Hf2MgN2O (P4/nmm) was studied in r²SCAN, where its density equals 10.65 g/cm³, its energy above competing phases equals 99 meV/atom, its cohesive energy equals 6.65 eV/atom and its states at Fermi level equals 0.22 per eV per atom.

Within HSE, Ca2Fe2O5 (Ima2) is found to have a calculated band gap of 3.22 eV.